DFT results

Compound; System; Theory; Remark; F 1s core-level binding energy (CLBE, from the surface's pre-adsorption vacuum level, aligned to one measured peak) [eV]
aminated monoclinic HfO2(001) (bridging NH2: 3.8 nm⁻², bridging OH: 3.8 nm⁻²); F atom (bonded to N of the surface) of reacted F2 (split into F (on N) and F (on Hf)), at a coverage of 0.95/nm²; HSE06 ΔSCF on r²SCAN+rVV10 geometries; "its lab check passed, but had no case like this; the surface is metastable, as it has a lower form; other products may be lower; less sure, as electrons probably drifted into a level that the hole pulls down"; 691.61
bare monoclinic ZrO2(-111); "F atom (in F3S; bonded to S, and to Zr of the surface; F-S 1.81 Å, F-surface Zr 2.29 Å) of reacted SF4 (split into F3S (on O and Zr) and F (on Zr)), coverage 0.75 per nm²"; PBEsol ΔSCF on r²SCAN+rVV10 geometries; "its lab check passed, but had no case like this; other products may be lower"; 690.87
pristine bixbyite-type In2O3(111); "F atom (in F5Mo; bonded to Mo; one of 2 alike) of reacted MoF6 (split into F5MoO (with O from the slab, on In) and F (on In)), at a coverage of 0.56/nm²"; PBEsol ΔSCF on r²SCAN+rVV10 geometries; "its lab check passed, but had no case like this; other products may be lower; less sure, as electrons probably drifted into a level that the hole pulls down"; 691.04